When MgCdO2 (P3m1, no. 156) is calculated with WC (remark: doubtful: it includes the strain energy of another functional's geometry), the mixing energy relative to CdO and MgO in the P63mc structure is 37.76 meV atom⁻¹.